formula, symmetry, system, theory, remark, result
Ca2 Ge1 S4, Fddd, -, PBEsol, -, calculated bandgap energy 1.90 eV
Ag1 Au1 H6 Rb2, I4/mmm, -, AK13, -, calculated largest eigenvalue gap in the neighborhood of the Fermi level 2.704 eV; calculated energy gap between occupied and unoccupied states 2.704 eV
K8 Na3 Tl13, R-3m, "neutral V_K center (12-fold site), calculated in a cell of 24 atoms", HISS, -, DOS within ~0.4 eV of EF 0.441 states/eV per atom
Fe15Co, Pm-3m, -, PBEsol, -, DOS within ~0.4 eV of EF 0.904 states/eV per atom; spin polarization near the Fermi level 29.04 %; max. atomic spin moment ms 2.268 Bohr magnetons
Pu2Ni2In, P4/mbm, -, PBEsol, not the ground state, magnetic moment per atom 2.05 μB per atom
γ-SrRh2As2, -, -, WC, -, DOS within ~0.4 eV of EF 0.714 states/eV per atom
(010)-oriented Pd1 Zn5 surface, Cmmm, 17.3-Å-thick slab, AM05, -, electron work function 3.39 eV
Ge1 Ni3, -, "thin (100)-oriented layer, roughly 9 Å in thickness, outermost Ni sites occupied by Ru", HSE06, -, electron work function 4.94 eV
(100)-oriented Ca1 Ge4 In2 Ir4 surface, I-42m, 10.3-Å-thick slab, PET-OMAD-S (machine-learned potential), -, surface energy σ 1.84 J m-2
Bi2 O9 Si3, P63/m, "S_O center (next to 2 Si), sublattice concentration 1/18", MACE-MPA-0 (machine-learned potential), -, substitutional energy 3.89 eV
Be4 Bi3 P4 Sb1 Sn4, P1, -, HSE06, -, ΔE_mix vs. Cc BeSnPBi and Cc BeSnPSb 1.111 meV/atom
Pd4Pt4Si3Ge, I4mm, -, PBEsol, -, volume 15.0 Å³ per atom
Al6 Co3 Pt1 Rh2, Amm2, -, HSE06, doubtful: it includes the strain energy of another functional's geometry, heat of formation -0.94 eV per atom
Cu3 P1 S2 Se2, Pmn21, "Sb_Se center (site 1 of 2), sublattice concentration 1/8", SevenNet-l3i5 (machine-learned potential), -, substitutional energy 0.58 eV
Au3 Ba4 Zn1, Pmm2, "Ga_Zn center, sublattice concentration 1/4", HSE06, -, DOS within ~0.4 eV of EF 0.627 states/eV per atom
Br3 Cs1 Sr1, R3c, -, MACE-MPA-0 (machine-learned potential), doubtful, volume 42.5 Å³ per atom